Simulation summary

According to HSE06 hybrid DFT, LaNaTe2 in R3m has a computed lowest direct bandgap of 2.600 eV.

According to LAK, AgCs2Sb in Cmcm has an average volume per atom of 44.7 Å3/atom.

At the DFT-LDA level, HgCs2Te2 in I4/mmm shows a strong-absorption edge at α = 10 × 10⁴ cm⁻¹ of 2.772 eV, a reflectance at 589 nm of 18.08 %, a refractive index at 589 nm of 2.477, an imaginary part of the refractive index at 589 nm of 0.070, a refractive index at 193 nm of 1.267 and an imaginary part of the refractive index at 193 nm of 1.298.

According to DFT-LDA, Ni2PtFe3 in P3m1 has a net spin moment of 1.56 μ_B/atom.

At the GGA-PBEsol level, Au2SnSTe2 in P3m1 shows a ΔHf of -0.11 eV per atom.

According to rev-vdW-DF2, Cu3Mg3S4Te2 in P3m1 has a computed Eg of 0.00 eV.

At the DFT-LDA level, PtBi2 in Fm-3m (remark: doubtful) shows a mean Fermi velocity ⟨vF⟩ of 8.006 10⁵ m/s.

At the DFT-LDA level, 1T-HfSe2 in P-3m1 shows an average volume per atom of 23.3 Å3/atom.